compound	symmetry	theory	remark	result
β-ruthenium tetraphosphide	P-1, no. 2	r2SCAN shifted to the HSE06 gap	-	calculated absorption edge offset above Eg 0.35 eV; photon energy hν at the 10 per micron onset of direct absorption 2.53 eV; direct-transition absorption coefficient α(589 nm) 0.00 per μm; theoretical maximum power conversion efficiency of a 0.5 μm thick solar cell from direct absorption 15.0 %
TaRh2Au	Pmmn, no. 59	r2SCAN meta-GGA	-	avg. Bader charge (Ta) 1.61 e; avg. Bader charge (Rh) -0.48 e; avg. Bader charge (Au) -0.64 e
CsLiThO3	Cmcm	r2SCAN shifted to the HSE06 gap	-	a-axis refractive index at 589 nm 1.90; refractive index n along [010] at λ = 589 nm 1.79; c-axis refractive index at 589 nm 1.83
RbNa2LiCl4	Cmcm	r2SCAN+rVV10	-	principal EFG component Vzz at the Rb site -1.14 ×10²¹ V/m²; rubidium electric field gradient (EFG) asymmetry parameter 0.78; modulus of the rubidium nuclear quadrupole coupling e²Qq/h 3.68 MHz; position of the highest-frequency peak in the rubidium NQR spectrum 2.02 MHz; principal EFG component Vzz at the Na site 0.25 ×10²¹ V/m²; sodium electric field gradient (EFG) asymmetry parameter 0.03
BaNbSbO6	P-31c	HSE06 hybrid DFT	-	calculated smallest direct gap 4.21 eV; calculated band gap with SOC 4.20 eV; calculated smallest direct gap including spin–orbit coupling (SOC) 4.20 eV
La2AuGa	P4/mmm, no. 123	r2SCAN meta-GGA	-	modulus of the gallium nuclear quadrupole coupling e²Qq/h 19.2 MHz; position of the highest-frequency peak in the gallium NQR spectrum 9.62 MHz
Co3SnB	Pm-3m, no. 221	r2SCAN meta-GGA	-	400–700 nm absorption cross section per volume of a sphere in water in the small-particle limit 20 μm²/μm³; 700–1350 nm absorption cross section per volume of a sphere in water in the small-particle limit 5.4 μm²/μm³
Y4Pd3Al16	P4/mmm, no. 123	r2SCAN meta-GGA	-	orbital-resolved DOS at EF for Y 4d (eV⁻¹ per Y atom) 0.32; orbital-resolved DOS at EF for Pd 4d (eV⁻¹ per Pd atom) 0.085; orbital-resolved DOS at EF for Al 3p (eV⁻¹ per Al atom) 0.13
CrBr2Cl	C2/m, no. 12	r2SCAN+U+rVV10	-	K/G 1.71; longitudinal wave velocity 3.05 km s⁻¹; shear wave velocity 1.75 km s⁻¹; average acoustic velocity 1.94 km s⁻¹; Debye temperature TD 197 K; minimum lattice thermal conductivity 0.42 W/(m K)
dhcp FeH	P63/mmc	r2SCAN meta-GGA	-	CIELAB lightness L* 76; CIE 1976 a* coordinate 1; b* -2; C*ab 2
K3Ac2BiSe6	C2/m	r2SCAN+rVV10 shifted to the HSE06 gap	-	index of refraction at 589 nm for light polarized perpendicular to the ab-plane 2.46; refractive index n along [010] at λ = 589 nm 2.65; a-axis refractive index at 589 nm 2.65
RbTmCl4	C2/c, no. 15	r2SCAN+rVV10	4f levels left out	E_above_hull 42 meV/atom; density 3.56 g cm⁻³
SmPdSb	P6_3/mmc, no. 194	r2SCAN meta-GGA	-	CIELAB lightness L* 75; CIE 1976 a* coordinate 0.00; b* 11; C*ab 11
YSbAs2	Pm, no. 6	r2SCAN+rVV10	-	n(As 4p) per atom summed over filled states 3.8; EF-referenced center of mass of the occupied As 4p partial DOS -2.88 eV
Na3Tl3CoO8	R-3m, no. 166	r2SCAN meta-GGA	-	valence-band hole effective mass within the ab plane 2.1 m₀
Hf2Ru5GaSi2	P4/mbm, no. 127	r2SCAN meta-GGA	-	calculated band gap with SOC 0.00 eV